tetragonal HfCdMgTe4 (I-4, No. 82) / r²SCAN+rVV10 / G 11 GPa / Young's modulus E 28 GPa
η-Ni3Ti (P6_3/mmc, No. 194) / r²SCAN / density ρ 8.17 g/cm3 / decomposition energy (negative if stable) -98 meV per atom / E_coh per atom 5.13 eV atom⁻¹ / total DOS at the Fermi energy 0.17 per eV per atom
cubic SnO2 (Fd-3m, No. 227) / r²SCAN / calculated bandgap energy 2.63 eV [experimental value: SnO2 (phase not stated): band gap = 3.5 eV (approximate value, undoped n-type)]
cubic Cu4HfLi(111) slab (F-43m, No. 216) / r²SCAN / γ_surf 1.57 J m⁻²
HfMoCo2Si2 (P21/m) / HSE06 / calculated bandgap energy 0.00 eV
Hf6Hg4C5 (P-3m1) / r²SCAN / formation energy from the elements -0.76 eV atom⁻¹
CeNb3O9 (Pna21) / r²SCAN (remark: the magnetic order is undecided) / maximum magnetic moment on an individual atom 0.89 Bohr magnetons / magnetic polarization J 0.07 T / min(E_non-FM) − EFM 0.0 meV per magnetic atom
Mg3Rh2Cu2CdSb4 (Pm), (10-1) surface / r²SCAN+rVV10 / γ_surf 1.17 J m⁻²